Simulation summary

| formula | space group | case | functional | remark | result |
|---|---|---|---|---|---|
| CoPdP (cobalt palladium phosphide) | P4/nmm, No. 129 | Mn$_{Co}$, 1 of 8 replaced | r²SCAN | - | lattice constant a 3.599 Å; c lattice constant 5.789 Å; doped-site bond distance d$_{avg}$, averaged over the 4 nearest neighbours 2.179 Å; atomic volume change ΔΩ/Ω$_{0}$ 0.623 % |
| Pt$_{2}$Fe$_{3}$Si$_{2}$ (platinum iron silicide) | C2/m, No. 12 | - | r²SCAN | - | E$_{form}$ -0.3 eV per atom |
| ScNbSi | P4/nmm | (100) surface, 3.8 Å film | HSE06 | - | WF 3.4 eV |
| NaCrSe2 | R3m | - | SevenNet-0 (machine-learned potential) | - | E$_{form}$ -0.8 eV per atom |
| LaRhGe (lanthanum rhodium germanide) | P6$_{3}$/mmc, No. 194 | - | optB88-vdW | - | DOS within ~0.2 eV of E$_{F}$ 0.900 states/eV per atom |
| Cu14ZnGe | Amm2 | - | HSE12s | - | DOS within ~0.4 eV of E$_{F}$ 0.222 states/eV per atom |
| Ba$_{4}$Zn$_{2}$In intermetallic | R$\bar{3}$m, No. 166 | (10$\bar{1}$1) slab, 14.6-Å-thick slab | PET-OMAD-S (machine-learned potential) | - | surface formation energy 0.3 J/m^2 |
| Cs2K2OsO4 | C2/m | (010) surface, 9.6 Å film | HISS | - | electron affinity χ 2.0 eV |
| V$_{2}$TiO$_{5}$ (vanadium titanium oxide) | Cmcm, No. 63 | (010) slab, 9.6-Å-thick slab | HSE12 | doubtful: it includes the strain energy of another functional's geometry | surface formation energy 1.1 J/m^2 |
| GeBiTe3 | P21/m | Si substituting for Bi, 12.5% Si | HSE06 | - | DOS within ~0.4 eV of E$_{F}$ 0.399 states/eV per atom |
| Fe3PtNi2 | Cmmm | (100) surface, 3.6 Å film | LDA | doubtful: it includes the strain energy of another functional's geometry | surface formation energy 3.0 J/m^2 |
| Ni$_{3}$Au$_{2}$CuSn$_{6}$ intermetallic | P$\bar{3}$1m, No. 162 | Ni$_{Au}^{0}$, 36-atom cell, μ$_{i}$ = μ$_{i}$(pure element) | HSE06 | doubtful: it includes the strain energy of another functional's geometry | energy of formation 0.0 eV |
| Ca$_{2}$ZrSnN$_{4}$ (calcium zirconium tin nitride) | P2/m, No. 10 | Vac$_{Ca}^{0}$ (site 1 of 2), 32-atom cell, μ$_{i}$ = μ$_{i}$(pure element) | LDA | doubtful: it includes the strain energy of another functional's geometry | energy of formation 6.5 eV |
| Cu$_{3}$Sn$_{2}$Bi intermetallic | P6$_{3}$/mmc, No. 194 | Ge$_{Sn}$, 1 of 12 replaced | r2SCAN+SOC | - | ΔE$_{sub}$ 0.4 eV |
| Ag4CuIn3 | P3m1 | - | HSE06 | - | DOS within ~0.4 eV of E$_{F}$ 0.249 states/eV per atom |
| Ga$_{4}$SiO$_{8}$(001) surface | C2/m, No. 12 | 22.6-Å-thick slab | r²SCAN | - | electron affinity χ 5.1 eV |